Calculated properties

formula, symmetry, method, calculated band gap [eV]
AuCuSe3Te, "P21/m, #11", HSE, 0.3
C11H15N3O2, "C2/c, #15", HSE, 3.2